Q: What does BLYP give for NbCo3 in P63mc?
A: The spin moment of Nb is 0.25 μB and the spin moment of Co is 1.40 μB.